Calculated properties

Li2O(111)/Ba5Nb4O15(0001) heterointerface; r2SCAN+rVV10 with HSE06 band edges; valence offset (film less substrate) 1.78 eV; conduction offset (film less substrate) 4.35 eV
MgO(100)/Ge(111) heterointerface, coincidence cell 2; r2SCAN+rVV10 with HSE06 band edges; valence offset (film less substrate) -3.22 eV; conduction offset (film less substrate) 2.80 eV; vs measured: the interface of Ge with MgO: valence band offset 3.68 eV (Ge's edge is the higher, MgO film on n-type Ge(001), XPS core-level), conduction band offset 3.48 eV (MgO's edge is the higher, from measured valence offset and band gaps 7.83 and 0.67 eV, XPS core-level)